diffusion of the pair of substitutional Sb and a vacancy on Si sites along the (011) twin boundary in C54 TiSi2, with a the shortest axis and c the longest by DFT-PBEsol (remark: not checked against measurements) -> migration barrier (along [100]) 1.89 eV, migration barrier (along [01-1]) 1.76 eV, migration barrier in the easiest direction minus the bulk's 0.75 eV, migration barrier in the easiest direction minus the bulk's, plus the segregation energy -0.31 eV
HfB2 (hafnium diboride) (space group P6/mmm, No. 191), interstitial Re diffusion by PBEsol on r²SCAN geometries (remark: not checked against measurements) -> migration barrier (within the (001) plane) 2.80 eV, migration barrier (in all three dimensions) 3.07 eV, energy of the true interstitial above the lowest form, where it takes a host atom's site 2.12 eV, migration barrier as a true interstitial, never resting on a host atom's site 0.68 eV
diffusion of the pair of substitutional Si and a vacancy on Ta sites in bulk WC-type TaN by RPBE (remark: not checked against measurements; not relaxed in its magnetic state) -> migration barrier 3.33 eV
the Si vacancy on Si-terminated ThSi2-type LaSi2(101), top atoms shifted to the lowest form found in the cut's own cell by RPBE (remark: the same calculation in r2SCAN missed its lab check on pure metals' adatoms; this form of the face wouldn't be stable in equilibrium) -> migration barrier (along [010]) 0.67 eV
cubic yttrium oxide, interstitial W diffusion, path: the lowest for long-range travel, charge +2 by hybrid DFT (HSE06) (remark: not checked against measurements) -> migration barrier 2.66 eV, migration volume (positive if pressure raises the barrier) 5.4 Å³
RuSi (ruthenium monosilicide) (space group Pm-3m, No. 221), vacancy-mediated Li diffusion, substitutional on the Ru site, paired with V_Ru by RPBE on r²SCAN geometries (remark: not checked against measurements; an upper bound; sensitive to the numerical settings; activation energies built on it missed their lab check) -> migration barrier (in all three dimensions) 3.43 eV, top of the highest hop in which the guest moves (above the lowest guest-vacancy pair) 1.63 eV
diffusion of the pair of substitutional Ta and a vacancy on Si sites along the coincidence interface of tetragonal MoSi2(110) with Ti-terminated TiN(111), surface cell ratio 4:9, misorientation 0.1°, ε1 = 0.9% and ε2 = 0.6% in TiN by DFT-PBEsol (remark: the same calculation in r2SCAN missed its lab check; an idealized interface) -> migration barrier (along [-111]) 2.11 eV, migration barrier (in the plane, perpendicular to [-111]) 2.11 eV, migration barrier in the easiest direction minus the bulk's 0.87 eV
Al3Ru2 (space group I4/mmm, No. 139), vacancy-mediated Au diffusion, initial configuration Au on Al site plus V(Al), ground-state pair has Au shifted to the Ru site by RPBE on r²SCAN geometries (remark: not checked against measurements; an upper bound; activation energies built on it missed their lab check) -> migration barrier (within the (001) plane) 1.11 eV, upper bound on the migration barrier (in all three dimensions) 2.37 eV, top of the highest hop in which the guest moves (above the lowest guest-vacancy pair) 0.18 eV
Mo (molybdenum) (space group Im-3m, No. 229), vacancy-mediated Be diffusion, substitutional on the Mo site, paired with V_Mo by RPBE on r²SCAN geometries (remark: not checked against measurements) -> migration barrier (in all three dimensions) 1.11 eV, top of the highest hop in which the guest moves (above the lowest guest-vacancy pair) 0.41 eV, solute-vacancy binding energy (positive if they attract) -0.05 eV
Al (space group Fm-3m), Ir migration by the vacancy mechanism, on Al's site, paired with a vacancy of Al by PBEsol on r²SCAN geometries (remark: not checked against measurements) -> migration barrier (in all three dimensions) 1.60 eV, top of the highest hop in which the guest moves (above the lowest guest-vacancy pair) 1.60 eV, solute-vacancy binding energy (positive if they attract) 0.04 eV
diffusion of the pair of substitutional Cl and a vacancy on Si sites in bulk fluorite NiSi2 by DFT (r2SCAN) (remark: not checked against measurements) -> migration barrier 1.80 eV
W2C (ditungsten carbide) (space group P-31m, No. 162), interstitial Rh diffusion by PBEsol on r²SCAN geometries (remark: not checked against measurements) -> migration barrier (within the (001) plane) 1.50 eV, migration barrier (in all three dimensions) 2.69 eV, solution energy at the highest saddle (against bulk Rh) 5.52 eV
MoP (molybdenum phosphide) (space group P-6m2, No. 187), interstitial Ag diffusion by optB86b-vdW on r²SCAN geometries (remark: not checked against measurements) -> migration barrier (within the (001) plane) 0.93 eV, migration barrier (in all three dimensions) 1.65 eV, solution energy at the highest saddle (against bulk Ag) 8.18 eV
MoN (molybdenum mononitride) (space group Pnma, No. 62), interstitial Ga diffusion, b < c < a by optB86b-vdW on r²SCAN geometries (remark: not checked against measurements; the perfect host can distort, which makes this less sure) -> migration barrier (along [010]) 2.19 eV, migration barrier (within the (100) plane) 2.22 eV, migration barrier (in all three dimensions) 3.43 eV, solution energy at the highest saddle (against bulk Ga) 9.42 eV, energy of the true interstitial above the lowest form, where it takes a host atom's site 1.31 eV, migration barrier as a true interstitial, never resting on a host atom's site 2.11 eV
TiTaN2 (space group I41/amd), Si migration by the interstitial mechanism, an ordered alloy by DFT (r2SCAN) (remark: not checked against measurements; sensitive to the numerical settings) -> migration barrier (along [100]) 1.51 eV, migration barrier (in all three dimensions) 1.80 eV, solution energy at the highest saddle (against bulk Si) 9.43 eV, migration barrier as a true interstitial, never resting on a host atom's site 1.17 eV
diffusion of the pair of substitutional Zr and a vacancy on Si sites along the (211) twin boundary in C11b WSi2 by DFT (r2SCAN) (remark: not checked against measurements) -> migration barrier (along [1-20]) 3.93 eV, migration barrier (along [21-5]) 3.93 eV, migration barrier in the easiest direction minus the bulk's 2.17 eV
migration of the complex of substitutional W and a vacancy on Al sites along the Σ3 (112) symmetric tilt grain boundary about [1-10] in CsCl-structured IrAl by DFT-PBEsol (remark: not checked against measurements; may depend on the cell's width; a path might leave an antisite behind; not relaxed in its magnetic state) -> migration barrier (along [11-1]) 4.24 eV
diffusion of the pair of substitutional S and a vacancy on Si sites along the coincidence interface of C54 TiSi2(001) with bcc Ta(110), matched at 6:15 surface cells, rotated by 10.7°, Ta strained by 1.6% and 0.2%, with a the shortest axis and c the longest by DFT (r2SCAN) (remark: this method missed its lab check; an idealized interface) -> migration barrier (along [110]) 2.92 eV, migration barrier (in the plane, perpendicular to [110]) 2.92 eV, migration barrier in the easiest direction minus the bulk's 2.03 eV, migration barrier in the easiest direction minus the bulk's, plus the segregation energy -0.19 eV
AlSc (space group Pm-3m, No. 221), vacancy-mediated Si diffusion, substitutional on the Al site, paired with V_Al by optB86b-vdW on r²SCAN geometries (remark: not checked against measurements; the whole cell distorts, so it may depend on the cell's size; an upper bound; activation energies built on it missed their lab check) -> migration barrier (in all three dimensions) 2.54 eV, top of the highest hop in which the guest moves (above the lowest guest-vacancy pair) 2.18 eV
Mo3Si (trimolybdenum silicide) (space group Pm-3n, No. 223), interstitial Al diffusion by PBEsol on r²SCAN geometries (remark: not checked against measurements; a lower path may be missing) -> migration barrier (in all three dimensions) 1.40 eV, solution energy at the highest saddle (against bulk Al) 7.44 eV, migration barrier as a true interstitial, never resting on a host atom's site 1.36 eV
Ta5N6 (space group P63/mcm, No. 193), interstitial Mn diffusion by optB86b-vdW on r²SCAN geometries (remark: not checked against measurements; a lower path may be missing; may be a little too low, as the path may rely on the cell's periodic images) -> migration barrier (within the (001) plane) 3.90 eV, upper bound on the migration barrier (in all three dimensions) 6.32 eV, solution energy at the highest saddle (against bulk Mn) 5.86 eV
wurtzite BeO (space group P63mc), Hf migration by the interstitial mechanism, path: the lowest for long-range travel within one plane, charge +4 by DFT (r2SCAN) (remark: not checked against measurements) -> migration barrier 2.13 eV
body-centered cubic niobium, vacancy-mediated vanadium diffusion on the Nb sublattice, path: the lowest for long-range travel by RPBE (remark: an unconfirmed saddle) -> migration barrier 0.83 eV
diffusion of the pair of substitutional Ta and a vacancy on Si sites along the (114)[1-10] symmetric tilt grain boundary in C11b MoSi2 by RPBE (remark: not checked against measurements; may depend on the cell's width) -> migration barrier (along [1-10]) 2.70 eV, migration barrier in the easiest direction minus the bulk's 1.54 eV
NiAl (nickel monoaluminide) (space group Pm-3m, No. 221), vacancy-mediated Cd diffusion, substitutional on the Al site, paired with V_Al by RPBE on r²SCAN geometries (remark: not checked against measurements; an upper bound; activation energies built on it missed their lab check) -> migration barrier (in all three dimensions) 1.89 eV, top of the highest hop in which the guest moves (above the lowest guest-vacancy pair) 1.50 eV
AlMo3 (space group Pm-3n, No. 223), vacancy-mediated K diffusion, substitutional on the Mo site, paired with V_Mo by RPBE on r²SCAN geometries (remark: not checked against measurements; activation energies built on it missed their lab check) -> migration barrier (along [010]) 4.55 eV, upper bound on the migration barrier (in all three dimensions) 5.14 eV, top of the highest hop in which the guest moves (above the lowest guest-vacancy pair) 4.55 eV
Ni3Si (trinickel silicide) (space group Pm-3m, No. 221), interstitial Cr diffusion by optB86b-vdW on r²SCAN geometries (remark: not checked against measurements) -> migration barrier (within the (001) plane) 0.60 eV, migration barrier (in all three dimensions) 1.34 eV, solution energy at the highest saddle (against bulk Cr) 4.71 eV, energy of the true interstitial above the lowest form, where it takes a host atom's site 0.49 eV, migration barrier as a true interstitial, never resting on a host atom's site 0.75 eV
TiC (titanium carbide) (space group Fm-3m, No. 225), interstitial Sn diffusion by optB86b-vdW on r²SCAN geometries (remark: not checked against measurements) -> migration barrier (in all three dimensions) 4.83 eV, solution energy at the highest saddle (against bulk Sn) 14.08 eV, energy of the true interstitial above the lowest form, where it takes a host atom's site 3.51 eV, migration barrier as a true interstitial, never resting on a host atom's site 1.32 eV
AlTi2N (space group P63/mmc, No. 194), vacancy-mediated Pd diffusion, substitutional on the Al site, paired with V_Al by optB86b-vdW on r²SCAN geometries (remark: not checked against measurements; activation energies built on it missed their lab check) -> migration barrier (within the (001) plane) 0.76 eV, top of the highest hop in which the guest moves (above the lowest guest-vacancy pair) 0.65 eV
TaB2 (tantalum diboride) (space group P6/mmm, No. 191), vacancy-mediated Ca diffusion, substitutional on the Ta site, paired with V_Ta by DFT (r2SCAN) (remark: not checked against measurements; the ideal crystal is unstable in this method; activation energies built on it missed their lab check) -> migration barrier (within the (001) plane) 6.43 eV, upper bound on the migration barrier (in all three dimensions) 9.45 eV, top of the highest hop in which the guest moves (above the lowest guest-vacancy pair) 5.00 eV
AlTa2C (space group P63/mmc, No. 194), interstitial Pt diffusion by PBEsol on r²SCAN geometries (remark: not checked against measurements) -> migration barrier (within the (001) plane) 0.62 eV, upper bound on the migration barrier (in all three dimensions) 11.03 eV, solution energy at the highest saddle (against bulk Pt) 0.51 eV
Mo2C (dimolybdenum carbide) (space group Pbcn, No. 60), vacancy-mediated Be diffusion, substituting for Mo, with an Mo vacancy partner, cell setting a < c < b by DFT (r2SCAN) (remark: not checked against measurements; activation energies built on it missed their lab check) -> migration barrier (along [001]) 2.45 eV, upper bound on the migration barrier (within the (010) plane) 2.79 eV, upper bound on the migration barrier (in all three dimensions) 2.88 eV, top of the highest hop in which the guest moves (above the lowest guest-vacancy pair) 1.17 eV